Simulation summary

Task: estimate the DD-RSH-CAM result for a Si interstitial (Si_i) in rutile SnO2 [P4_2/mnm] (remark: this charge state isn't settled).
Answer: shortest Si–O separation, defect charge +4 1.70 Å, shortest Si–O separation, defect charge +3 1.70 Å and shortest Si–O separation, defect charge +2 1.71 Å

Q: What does optB86b-vdW on r2SCAN geometries give for Sc-site Ti (Ti_Sc) in Al3 Sc1 [Pm-3m] (remark: not checked against measurements)?
A: The Ti impurity formation energy, referenced to bulk Ti and bulk Sc is 0.44 eV.

Q: What does transition-state theory on PBE0-D3(BJ) give for the gas-phase reaction AlMeCl2 + HF → AlMeFCl + HCl (remark: not checked against measurements; the saddle lies below the separated products; the reactants first form a complex; the barrier from the reactants' complex may be much higher)?
A: The log10 of the pseudo-first-order rate constant in s⁻¹ at 100 Pa of co-reactant and 300 °C is 6.7 and the log10 of the pseudo-first-order rate constant in s⁻¹ at 100 Pa of co-reactant and 400 °C is 6.2.

Task: estimate the transition-state theory on r2SCAN+rVV10 result for the reaction [C4H9S]* + Hf(NMe2)4 → NMe2* + [C4H9S]Hf(NMe2)3 (Hf(NMe2)4 = tetrakis(dimethylamido)hafnium) at a full inhibitor layer of butanethiol (bound by BuSH → C4H9S* + ½ H2; 5.6 per nm²), less one molecule per cell, on clean TiN(100) surface (1.78 nm² cell, gas at 10 Pa) (remark: not checked against measurements; from a constrained structure, not a true saddle; the reference layer relaxed to a lower form; with estimated vibrations).
Answer: log10 of the reaction probability per surface collision at 250 °C -36.0

Task: estimate the rev-vdW-DF2 result for the reaction H2* + Cl* → HCl* + H* on Al/Ni-terminated NiAl(110) precovered with 8.5 Cl per nm² (0.94 nm² cell) (remark: not checked against measurements).
Answer: ΔE_rxn (species adsorbed separately) 0.32 eV

Q: What does r2SCAN give for an O atom (of a hydroxyl; neighbours Zn at 2.12 Å (which has 4 O), In at 2.29 Å (5 O), In at 2.60 Å (6 O); H at 0.986 Å; 0.99 Å from the defect) at interstitial H (charge +1; as a hydroxyl; nearest metals Zn at 2.6 Å, Zn at 2.6 Å, In at 2.8 Å, In at 2.9 Å and Ga at 3.2 Å) in a-InGaZnO4 (low density, 5.24 g/cc) (remark: not checked against measurements; a learned potential made the glass; without the cell's charged background, about 0.2 eV higher per unit of positive charge; with the core hole its sign may differ)?
A: The initial-state contribution to the O 1s binding energy shift from the average over O atoms in the defect-free film is 0.29 eV and the change in the atom's initial-state O 1s binding energy on introducing the defect is 0.60 eV.

Task: estimate the r2SCAN ΔSCF on r2SCAN+rVV10 geometries result for a C atom (in C2H3O2; bonded to 2 O and C) of reacted acetic acid (split into C2H3O2 (on In) and H (on O)) on bare bixbyite In2O3(111) (coverage 0.56 per nm²) (remark: other products may be lower; less sure, as electrons probably drifted into a level that the hole pulls down).
Answer: C 1s XPS peak position on a binding-energy scale zeroed at the adsorbate-free surface's vacuum level and calibrated with one measured line 293.91 eV

Task: estimate the LAK + Boltzmann transport with a constant relaxation time result for AlB2-type ZrB2 (r2SCAN structure) (remark: the same calculation in r2SCAN missed its lab check on Hall coefficients for a constant mean free path).
Answer: ordinary Hall coefficient R_0 at 295 K in a weak field parallel to a (negative for electron-like carriers) -21.3 ×10⁻¹⁰ m³/C, low-field ordinary Hall coeff. (295 K, B ∥ c, n-type negative) -12.7 ×10⁻¹⁰ m³/C and direction-averaged ordinary low-field Hall coefficient R_H at 295 K (negative for electrons) -18.4 ×10⁻¹⁰ m³/C